r2SCAN-D4//ωB97X-D3(BJ) run on isolated-molecule (gas-phase) reaction Al(CH3CH(CH3)O)(CH3)2 + CH3SH → Al(CH3CH(CH3)O)(CH3S)(CH3) + CH4 (remark: the same calculation in ωB97M-V missed its lab check on activation energies) finished: activation enthalpy at 298 K relative to the separated reactants on the singlet surface = -1.0 kJ mol⁻¹